Calculated properties

[r2SCAN+D3(BJ)] monoclinic As2Se3, gallium incorporated on the arsenic sublattice (site 1 of 2), 1 out of 16: lattice constant a = 4.293 angstrom, b-axis lattice constant = 10.08 angstrom, cell parameter along the c axis = 12.94 angstrom, mean dopant–neighbour distance over the 3 closest atoms = 2.391 angstrom, change in cell volume per atom = 0.655 %
[DFT-PBEsol] Ca6ZnGa (100) (I4/mmm), t_film = 13.1 Å: calculated electronic band gap = 0.00 eV
[DFT-PBEsol] Hf2Nb7C6 (P1): calculated electronic band gap = 0.00 eV
[DFT-r2SCAN] Zr4TiAl3 (Fmmm): atomic volume = 19.7 A^3/atom